Computed values

We ran SCAN on TiZrCN (P4mm) and found that its average DOS within approximately ±0.2 eV of the Fermi level is 0.243 states/eV per atom.
When ZnRhCl6 (R-3, no. 148) is calculated with TM, the average DOS within approximately ±0.2 eV of the Fermi level is 0.705 states/eV per atom.